* monoclinic OsTi$_{2}$Te$_{4}$ (Cm): r2SCAN+rVV10 volume 23.5 Å³/atom
* Ni3GeS5 (P21/m): r2SCAN+rVV10 volume 17.2 Å³/atom
* triclinic Au$_{2}$PtO$_{5}$ (P$\bar{1}$): r2SCAN+rVV10 volume 12.3 Å³/atom
* NaAgBiSnO6 (C2): DFT-r2SCAN volume 14.6 Å³/atom
* tetragonal Cd$_{4}$Pb$_{2}$SrBaO$_{8}$ (I4/mmm): DFT-r2SCAN volume 15.8 Å³/atom
* tetragonal ReHgO$_{3}$ (P4/nmm): r2SCAN+rVV10 volume 15.8 Å³/atom
* monoclinic BiAuW$_{5}$ (P2/m): DFT-r2SCAN volume 18.6 Å³/atom
* In2SnO4 (P21/c): r2SCAN+rVV10 volume 14.9 Å³/atom
* orthorhombic Cu$_{4}$Y$_{3}$ (Cmcm): DFT-r2SCAN volume 19.8 Å³/atom
* monoclinic GaHgTeSeI (Cm): r2SCAN+rVV10 volume 32.5 Å³/atom
* orthorhombic SnSr$_{3}$OSe$_{4}$ (Pna2$_{1}$): DFT-r2SCAN volume 26.5 Å³/atom
* hexagonal Mg$_{2}$O (P$\bar{6}$m2): DFT-r2SCAN volume 13.4 Å³/atom
* WCu (Fd-3m): DFT-r2SCAN volume 14.3 Å³/atom
* triclinic IrBiYO$_{5}$ (P$\bar{1}$): r2SCAN+rVV10 volume 12.9 Å³/atom
* monoclinic Fe$_{2}$CuTlSe$_{2}$S$_{2}$ (P2): DFT-r2SCAN volume 25.0 Å³/atom
* orthorhombic TiGdO$_{3}$: r2SCAN+U volume 11.9 Å³/atom
* NbPd3Te3 (P21/m): r2SCAN+rVV10 volume 21.6 Å³/atom
* tetragonal Ti$_{3}$InN$_{3}$ (P4/mmm), without spin polarization: DFT-r2SCAN volume 13.0 Å³/atom
* TlBaF5 (Pmn21): r2SCAN+rVV10 volume 14.6 Å³/atom
* MnAlZrO5 (Cmc21): r2SCAN+U volume 11.8 Å³/atom
* orthorhombic Ga$_{2}$MgGeN$_{4}$ (Pnma): DFT-r2SCAN volume 11.7 Å³/atom
* hexagonal Mn$_{3}$AsPo$_{2}$ (P6$_{3}$/mmc): DFT-r2SCAN volume 23.5 Å³/atom
* rhombohedral GeSi$_{2}$Te$_{3}$ (R3m): optB86b-vdW volume 27.2 Å³/atom
* orthorhombic Pt$_{2}$Ni$_{2}$Fe (Cmmm): DFT-r2SCAN volume 12.9 Å³/atom
* FeIn2GaAlO6N (P63mc): r2SCAN+U volume 11.3 Å³/atom
* monoclinic Ti$_{2}$SeS$_{2}$ (P2$_{1}$): r2SCAN+rVV10 volume 18.2 Å³/atom
* YMo2N5 (P4212): DFT-r2SCAN volume 16.2 Å³/atom
* orthorhombic Ga$_{2}$Ru$_{3}$MnMoTi (Cmme): DFT-PBEsol volume 13.5 Å³/atom
* BaZn4O5 (Pmn21): DFT-r2SCAN volume 13.2 Å³/atom
* monoclinic Fe$_{2}$Ta$_{3}$Si (P2/m): DFT-r2SCAN volume 14.5 Å³/atom
* TaMn2Fe6 (R-3): DFT-r2SCAN volume 12.9 Å³/atom
* orthorhombic Y$_{2}$La$_{3}$Si$_{5}$ (Pnma): DFT-r2SCAN volume 24.1 Å³/atom